Simulation summary

Compound  Space group  Functional  Volume per atom [Å³ per atom]
trigonal LiScSTe  No. 156  MACE-MPA-0 (machine-learned potential)  24.2